Computed values

Task: estimate the one-shot HSE06 on r2SCAN+rVV10 orbitals and geometries result for a free-standing (-111) film of 6 cation layers cut from monoclinic (P21/c) ZrO2 (bare, doped with 2 Dy for Zr and 1 O vacancy per 44 Å² cell, dopants in the outermost cation layer) (remark: not checked against measurements; the k-mesh can miss a band edge; 4f levels left out).
Answer: ionisation energy I for the face near the dopant sites 6.62 eV, ionisation energy of the far face 7.60 eV, electron affinity Eea of the film face nearer the dopant atoms 1.53 eV, electron affinity (EA) at the face farther from the dopants 2.51 eV and calculated energy band gap (counting any surface states) 5.08 eV

Task: estimate the r2SCAN+rVV10 result for a free-standing (110)-cut slab of CaF₂-type CeO2 (Fm-3m) containing 8 cation planes (1 × 3 O removed and 1 × 2 N added per 42 Å² of each surface) (remark: not checked against measurements; the k-mesh can miss a band edge).
Answer: mean ionization potential (IP) of the top and bottom surfaces 4.37 eV, electron affinity averaged over both surfaces 2.65 eV and calculated energy band gap (counting any surface states) 1.72 eV

Task: estimate the one-shot HSE06 on r2SCAN+rVV10 orbitals and geometries result for a (-201)-cut slab of θ-Al2O3 (C2/m) with 6 cationic layers and vacuum on both sides (hkl for a 11.8 × 2.9 × 5.6 Å cell, 2×1 in-plane cell, +4 H2O per face per 41 Å²) (remark: this method missed its lab check; some molecules are loosely bound and turn easily; sensitive to the arrangement of H; the k-mesh can miss a band edge).
Answer: IP (bulk VBM, average of both sides) 7.80 eV

Q: What does one-shot HSE06 on r2SCAN+rVV10 orbitals and geometries give for an unsupported (0001) film of hexagonal (P-3m1) La2O3, 4 cation layers thick (3 oxygen replaced by NH on each side per 53 Å² cell, 2×2 in-plane supercell, Miller indices from a 3.9×3.9×6.1 Å cell) (remark: not checked against measurements; sensitive to the arrangement of H; the k-mesh can miss a band edge)?
A: The mean ionization potential (IP) of the top and bottom surfaces is 5.25 eV, the electron affinity averaged over both surfaces is 0.83 eV and the calculated energy band gap (counting any surface states) is 4.41 eV.

Task: estimate the r2SCAN+rVV10 result for a free-standing (001) slab of monoclinic (P21/c) Hf0.5Zr0.5O2 with 6 cation layers (Hf and Zr in alternate planes, 2×1 cell, bare, doped with 1 N for O and 1 F for O per 53 Å² cell, dopants in the middle layers) (remark: not checked against measurements; the k-mesh can miss a band edge).
Answer: ionisation energy at the face with the higher vacuum level before doping 8.09 eV, ionization potential, face with the lower vacuum level before doping 7.19 eV, EA of the face with the higher vacuum level before doping 4.11 eV, electron affinity on the side that had the lower vacuum level in the undoped film 3.21 eV and calculated energy band gap (counting any surface states) 3.98 eV

Q: What does r2SCAN+rVV10 give for a free-standing (100) film of 6 cation layers cut from polar orthorhombic (Pca21) HfO2 (polar axis c, 1×2 cell, bare, doped with 2 Lu for Hf and 1 O vacancy per 51 Å² cell, dopants in the outermost cation layer) (remark: not checked against measurements; the doped film is only metastable; the k-mesh can miss a band edge; 4f levels left out)?
A: The ionisation energy I for the face near the dopant sites is 6.97 eV, the ionisation energy of the far face is 7.67 eV, the electron affinity Eea of the film face nearer the dopant atoms is 3.12 eV, the electron affinity (EA) at the face farther from the dopants is 3.82 eV and the calculated energy band gap (counting any surface states) is 3.85 eV.

Q: What does one-shot HSE06 on r2SCAN+rVV10 orbitals and geometries give for a slab model of the antipolar orthorhombic Pbca Hf0.5Zr0.5O2 (001) surface (free-standing, 6 cation layers) (indexed on a 10.0 × 5.2 × 5.1 Å cell, Hf and Zr in alternate planes, bare, doped with 1 Si for Hf per 53 Å² cell, dopants in the outermost cation layer) (remark: not checked against measurements; the k-mesh can miss a band edge)?
A: The ionisation energy I for the face near the dopant sites is 7.99 eV, the ionisation energy of the far face is 7.83 eV, the electron affinity Eea of the film face nearer the dopant atoms is 2.87 eV, the electron affinity (EA) at the face farther from the dopants is 2.71 eV and the calculated energy band gap (counting any surface states) is 5.12 eV.

Q: What does r2SCAN+rVV10 give for a free-standing (001) slab of monoclinic (P21/c) HfO2 with 6 cation layers (2×1 lateral cell (53 Å²), no adsorbates, 1 substitutional Ba at Hf sites and 1 V_O, dopants in the subsurface cation layer) (remark: not checked against measurements; the k-mesh can miss a band edge)?
A: The ionisation energy I for the face near the dopant sites is 7.48 eV, the ionisation energy of the far face is 7.42 eV, the electron affinity Eea of the film face nearer the dopant atoms is 3.29 eV, the electron affinity (EA) at the face farther from the dopants is 3.23 eV and the calculated energy band gap (counting any surface states) is 4.19 eV.

Q: What does one-shot HSE06 on r2SCAN+rVV10 orbitals and geometries give for an unsupported ultrathin film of rutile-phase GeO2 (P42/mnm) consisting of 6 cation planes parallel to (101) (2×1 cell (46 Å²), 1 O on each side, each exchanged for 2 Cl) (remark: this method missed its lab check; the k-mesh can miss a band edge)?
A: The IP (bulk VBM, higher-vacuum-level side) is 9.22 eV and the ionisation potential from the bulk valence band maximum at the lower-vacuum-level face is 9.18 eV.

Q: What does r2SCAN+rVV10 give for a free-standing (-111) slab of monoclinic (P21/c) Hf0.5Zr0.5O2 with 6 cation layers (Hf and Zr in alternate planes, bare, doped with 1 Y for Hf and 1 interstitial H per 44 Å² cell, dopants in the second cation layer) (remark: not checked against measurements; the k-mesh can miss a band edge)?
A: The ionisation energy I for the face near the dopant sites is 6.80 eV, the ionisation energy of the far face is 6.73 eV, the electron affinity Eea of the film face nearer the dopant atoms is 2.90 eV, the electron affinity (EA) at the face farther from the dopants is 2.83 eV and the calculated energy band gap (counting any surface states) is 3.90 eV.

Q: What does one-shot HSE06 on r2SCAN+rVV10 orbitals and geometries give for a free-standing (001) slab of monoclinic (P21/c) Hf0.5Zr0.5O2 with 6 cation layers (layer-ordered Hf/Zr, (2×1) surface cell, no adsorbates, 1 Zn on Hf sites with 1 O vacancy per 53 Å² cell, dopants in the first cation layer on the face with the lower pre-doping vacuum level) (remark: not checked against measurements; the k-mesh can miss a band edge)?
A: The ionisation energy at the face with the higher vacuum level before doping is 8.46 eV, the ionization potential, face with the lower vacuum level before doping is 7.95 eV, the EA of the face with the higher vacuum level before doping is 3.24 eV, the electron affinity on the side that had the lower vacuum level in the undoped film is 2.73 eV and the calculated energy band gap (counting any surface states) is 5.22 eV.

Task: estimate the one-shot HSE06 on r2SCAN+rVV10 orbitals and geometries result for a Pca2_1 HfO2 (001) slab in vacuum (6 cation layers) (polarization along c, 1×2 cell, OH⁻-capped positive face and H⁺-capped negative face with 2 of each per cell, 1 Al replacing Hf and 1 F replacing O per 52 Å² cell, dopants at the film center) (remark: not checked against measurements; sensitive to the arrangement of H; the k-mesh can miss a band edge).
Answer: ionization energy of the negative polar surface 8.17 eV, electron affinity of the positive polar surface 2.01 eV and Eea (negatively polarised face) 2.59 eV